When ordered In₀.₅Al₀.₅P₀.₅As₀.₅ [#160] is calculated with r2SCAN (remark: without LO-TO splitting), the top zone-centre optical mode is 436 cm-1.
We ran PET-OMAD-S (machine-learned potential) on CuPd₂In intermetallic [#225] (fixed HfPd₂In cell) (remark: without LO-TO splitting) and found that its top zone-centre optical mode is 136 cm-1.
We ran r2SCAN+rVV10 on β-beryllium oxide ((110) plane strained biaxially by +2%, remaining dimensions unchanged) and found that its strain-induced change in total energy is 8.331 meV/atom and its ⟨σ∥⟩ (tension positive) is 10.21 GPa.
Experiment gives FeB (Pnma) a saturation moment per atom of 0.56 μB (extrapolated to 0 K). When iron monoboride [#63] is calculated with AM05, the net magnetic moment μ is 0.55 μB/atom.
When Pb₂Fe₂OS₂F₂ [#139] (at 2 gigapascals) is calculated with r2SCAN+rVV10 (remark: doubtful: the run may have ended in a false, metastable or unconverged electronic or spin state), the N(E) within ~0.2 eV of EF is 0.227 states/eV per atom and the spin polarisation of the electronic states near the Fermi level is -99.68 %.
We ran SevenNet-0 (machine-learned potential) on zirconium ruthenium cobalt silicide (ZrRuCoSi₂) [#119] and found that its modulus of rigidity (Hill average) is 49.21 GPa, its Young's modulus (Voigt–Reuss–Hill average) is 135.2 GPa, its c11 is 221.6 GPa, its c12 is 137.3 GPa, its c13 is 156.8 GPa and its c33 is 291.0 GPa.
We ran vdW-DF-cx on YAsSe₄ [#2] (at 0.5 gigapascals) and found that its calculated band gap is 0.50 eV.
We ran PBEsol on Ba₄N₂Se [#63] and found that its lowest zone-center optical phonon frequency (negative if imaginary) is -115.3 cm-1.
When cesium silver hafnium sulfide (Cs₂Ag₂HfS₄) [#21] is calculated with MACE-MPA-0 (machine-learned potential), the formation energy from the elements is -1.07 eV per atom.
When zinc hafnium nitride (ZnHfN₂) [#156] (at 20 gigapascals) is calculated with PBEsol, the average volume per atom is 11.0 Å³/atom.
When delafossite LaCuO₂ [#166] (+1.2% (0001) biaxial strain) is calculated with DD-r2SCANH, the calculated smallest direct gap is 4.771 eV.
We ran PET-OMat-S (machine-learned potential) on CrCo₂Al intermetallic [#225] (-1% (001) biaxial strain) and found that its strain-induced change in total energy is 1.657 meV/atom and its ⟨σ∥⟩ (tension positive) is -2.231 GPa.
When Hg3MgS2Se2 [Cmm2] is calculated with WC (remark: doubtful: the gap is so narrow that the bands may be crossed or inverted), the calculated band gap is 0.03 eV.
When copper germanide (Cu₅Ge) [#155] is calculated with r2SCAN, the a-axis length is 4.455 Å, the lattice parameter c is 12.57 Å, the crystallographic density Dx is 8.998 g/cm^3, the average nearest-neighbor distance is 2.565 Å, the distance from germanium to the closest atom in its first coordination shell is 2.570 Å and the longest Ge bond length in the first coordination shell is 2.572 Å.
When W₂RuPt intermetallic [#65] is calculated with SOGGA11, the average volume per atom is 15.1 Å³/atom.
When ordered Zr₀.₅Ti₀.₅Fe [#123] is calculated with PBEsol+DMFT, the largest lasting magnetic moment of any d shell in the paramagnetic regime is 0.190 Bohr magnetons, the maximum short-time (τ = 0) d-shell moment is 1.692 Bohr magnetons and the quasiparticle mass enhancement factor m*/mb is 1.385.
When BaPtZn [P63/mmc] is calculated with r2SCAN (remark: doubtful), the N(E) within ~0.2 eV of EF is 0.467 states/eV per atom.
We ran r2SCAN on lithium indium oxide (Li₅InO₄) [#10] and found that its a-axis length is 5.212 Å, its lattice constant b is 3.230 Å, its lattice parameter c is 5.413 Å, its crystallographic density Dx is 3.892 g/cm^3, its average nearest-neighbor distance is 1.944 Å and its lattice parameter β (conventional cell) is 92.03 °.
When Pt4CuAl3 [P4/mmm] is calculated with MACE-MPA-0 (machine-learned potential), the lowest zone-center optical phonon frequency (negative if imaginary) is 51.13 cm-1.
We ran PET-OMat-S (machine-learned potential) on gallium indium phosphide (Ga₂In₅P₇) [#44] and found that its K0 is 62 GPa.
When Ba4Hf3O10 [I4/mmm] (+0.75% shear strain between [100] and [001]) is calculated with r2SCAN+D3(BJ)-ATM+SOC, the strain-induced change in total energy is 0.172 meV/atom and the shear stress τ is 0.480 GPa.
When MnP-type platinum monogermanide (-1.5% (100) biaxial strain) is calculated with r2SCAN, the lowest zone-center optical phonon frequency (negative if imaginary) is 41.07 cm-1.
When NiAu₂CuSn₂ intermetallic [#71] (at 8 gigapascals) is calculated with rev-vdW-DF2, the N(E) within ~0.2 eV of EF is 0.396 states/eV per atom.
We ran PBEsol on ruthenium diboride [#59] (remark: without LO-TO splitting) and found that its top zone-centre optical mode is 836 cm-1.